* Rb2AuI [Fm-3m]: WC theoretical smallest direct gap 2.721 eV
* ordered PtSn<sub>0.75</sub>Si<sub>0.25</sub>S [P1, triclinic]: DFT (PBEsol) (remark: doubtful) ε(0) 24.7